Computed values

pristine W(110), surface W atom (bonded to H and 10 W, and to C of the adsorbate; level with the adsorbate-free surface's top heavy atom; one of 2 alike) beside intact adsorbed tricarbonyl(1,3-cyclohexadiene)ruthenium, coverage 0.88 per nm² | r²SCAN on r²SCAN+rVV10 geometries (remark: partly dissociated, with a bond stretched by over 18%) | initial-state Bader charge of W (no core hole): 0.14 e | Bader charge on core-ionised W, counting the hole's positive charge: -0.45 e | peak-to-peak variation of the initial-state tungsten 4f7/2 shift among like atoms: 0.11 eV